DFT results

aluminum indium gallium arsenide (Al₂In₂GaAs₅) (space group Pm)
functional: PBE+D3(BJ)
remark: doubtful: it includes the strain energy of another functional's geometry
energy of mixing from In4GaAs5 and Al4GaAs5 in the R3m structure: 6.858 meV/atom